Computed values

formula	symmetry	case	functional	result
Bi2 Fe1 O6 Ru1	No. 123	-	mBEEF	net magnetization 0.62 μB per atom
GaY2N3	Amm2	-	DFT (r2SCAN)	mass density 5.232 g/cm3; mean NN distance 2.161 Å; unit cell dimension a 4.816 Å; b lattice parameter 3.805 Å; c lattice constant 20.06 Å; Y-site bond distance averaged over the first neighbor shell 2.271 Å
Ir1 P1 Sb1	No. 14	+1.6% equibiaxial strain in (001), other strain components zero	mBJ	hole conductivity effective mass (directional harmonic mean) 0.312 m_e
ordered In0.5Ga0.5Se0.25Te0.75	No. 160	-	DFT (r2SCAN)	computed electronic band gap 0.00 eV